- Ca3LaSb3 [R3c]: DFT-PBEsol ΔH_f -1.13 eV per atom
- C8H10O2S2 [P1]: r2SCAN+D4 ΔH_f -0.19 eV per atom
- YThW2N6 [Imm2]: DFT-PBE ΔH_f -1.03 eV per atom
- NiMnAc2O6 [I4/m]: r2SCAN+U ΔH_f -2.84 eV per atom
- PbTe2F10 [P-4m2]: DFT-r2SCAN ΔH_f -2.31 eV per atom
- K6Po2Te [P4/nmm]: r2SCAN+rVV10 ΔH_f -1.11 eV per atom
- CrTaV2O6 [R3]: r2SCAN+U ΔH_f -2.59 eV per atom
- BaSrTe4 [I422]: DFT-PBEsol ΔH_f -1.16 eV per atom
- Mg4NiO5 [I4/m]: r2SCAN+U ΔH_f -2.69 eV per atom
- CoSnF8 [P-1]: r2SCAN+U ΔH_f -2.15 eV per atom
- MgBeO2 [I-42d]: DFT-r2SCAN ΔH_f -2.83 eV per atom
- LiLu2NbO6 [R3]: DFT-HSE06 ΔH_f -3.10 eV per atom
- Ti2Rh6B [Fm-3m]: DFT-r2SCAN ΔH_f -0.73 eV per atom
- HfMoO4(TeO3) [R3]: r2SCAN+D4 ΔH_f -2.29 eV per atom
- HfMn5Ni [I4mm]: DFT-r2SCAN ΔH_f -0.12 eV per atom
- Na6PdI8 [Fm-3m]: DFT-r2SCAN ΔH_f -1.20 eV per atom